Computed values

compound  symmetry  case  theory  result
Hf5Nb3  Pm  at 5 GPa  LDA  d_max from Hf to its first coordination shell 3.105 Å; ΔV/V0 -3.491 %
Na3HfF8  #63  (010)-plane biaxial strain: -3%  PBE  d_max from Hf to its first coordination shell 2.018 Å; strain perpendicular to the (010) plane 0.964 %
HfSiO4  Ima2  +0.5% uniaxial strain along [100]  PBE  d_max from Hf to its first coordination shell 1.953 Å; average transverse strain -0.148 %
Hf2Ti3NbN6  #12  (001)-plane biaxial strain: +2%  r2SCAN  d_max from Hf to its first coordination shell 2.248 Å; strain perpendicular to the (001) plane -1.012 %
ordered Hf0.75Zr0.25O2  #38  (001)-plane biaxial strain: +0.75%  PBE  d_max from Hf to its first coordination shell 2.073 Å; strain perpendicular to the (001) plane -0.292 %
HfWTi2Si4  #6  (001)-plane biaxial strain: -3%  PBEsol  d_max from Hf to its first coordination shell 2.786 Å; strain perpendicular to the (001) plane 3.344 %
NbHf3O8  #21  -  PBEsol  d_max from Hf to its first coordination shell 2.115 Å
ZrHf2TiS8  #21  -  PBE  d_max from Hf to its first coordination shell 2.525 Å
HfZrN  #6  (001)-plane biaxial strain: +0.75%  r2SCAN  d_max from Hf to its first coordination shell 2.257 Å; strain perpendicular to the (001) plane -2.164 %
HfWO5  Pm  +1.5% uniaxial strain along [100]  PBE  d_max from Hf to its first coordination shell 2.207 Å; average transverse strain -0.418 %
ordered Hf0.75Ti0.25Si2  #21  (001)-plane biaxial strain: +2%  PBE  d_max from Hf to its first coordination shell 3.368 Å; strain perpendicular to the (001) plane -0.659 %
Hf5Zr2N7  C2/m  +2% biaxial strain in the (010) plane  PBE  d_max from Hf to its first coordination shell 2.346 Å; strain perpendicular to the (010) plane -1.337 %
Mg4HfTiO8  #17  -  r2SCAN  d_max from Hf to its first coordination shell 2.121 Å
HfZrNbN3  Imm2  -1% uniaxial strain along [100]  PBEsol  d_max from Hf to its first coordination shell 2.230 Å; average transverse strain 0.298 %
HfTiV2O8  #21  (010)-plane biaxial strain: -1.5%  PBEsol  d_max from Hf to its first coordination shell 2.120 Å; strain perpendicular to the (010) plane 2.458 %
Hf3ZrTa2N6  #5  +1.2% uniaxial deformation along [001]  PBE  d_max from Hf to its first coordination shell 2.295 Å; average transverse strain -0.336 %